formula	symmetry	method	result
LaCoAl₆	P4/mmm	r²SCAN	lightness in the CIE L*a*b* color space 79; CIELAB a* (+ red, − green) 1; color parameter b* -2; metric chroma C*ab 2
Ti₃Mo₂Au	P4/mmm	r²SCAN	real relative permittivity (n² − k²) at 633 nm 0.81; ε2 at 633 nm 23
SrAg₂Au	Cmcm	r²SCAN	heat of formation -0.40 eV/atom
Ni₂Pt	Immm	r²SCAN	elastic tensor component C44 122 GPa; elastic tensor component C55 73.1 GPa; elastic tensor component C66 127 GPa
Y₄IrGa₃	Pmm2	r²SCAN	imaginary part of the dielectric constant due to interband transitions at 3 eV 9.2; imaginary part of the dielectric constant due to interband transitions at 5 eV 7.7
Ca₂Pt₂Ge	C2/c	r²SCAN	average volume per atom 21.0 Å³ per atom
SrVSeO₆	P3̄1c	r²SCAN	elastic tensor component C11 258 GPa; elastic tensor component C12 128 GPa; elastic tensor component C13 53.7 GPa; elastic tensor component C33 127 GPa; elastic tensor component C44 41.7 GPa; elastic tensor component C15 22.5 GPa
Hf₂TiFe₃	P4/mmm	r²SCAN	⟨ε2^inter⟩ (800–2500 nm) 26